First-principles data

* SiO₂(0001) (α-quartz) with a surface hydroxyl density of 9.7 nm⁻² in the form of geminal silanols, etch step (*O)2Si(OH)2 + HF(g) + H2O(g) → (*O)SiF(OH)2 + *OH + H2O(g) (HF breaking the Si-O back bond, with H2O as the proton's relay), periodic surface cell, 1.44 nm² in area: ωB97M-V//r2SCAN+rVV10 with a CCSD(T) cluster correction (remark: not checked against measurements) co-adsorption energy of both molecules before reaction (negative if bound) -0.89 eV, reaction energy (from the separated reactants to the separated products) 0.54 eV, reaction energy (from the separated reactants to the adsorbed products, before desorption) -0.02 eV
* SiCl₂F₂(ads) on CoSi₂(111) with Si termination: detailed balance with unit sticking on rev-vdW-DF2 (remark: this method missed its lab check on binding energies) log10 of the desorption rate constant in s⁻¹ (200 °C) 13.3, log10 of the desorption rate constant in s⁻¹ (300 °C) 13.7, log10 of the desorption rate constant in s⁻¹ (400 °C) 13.9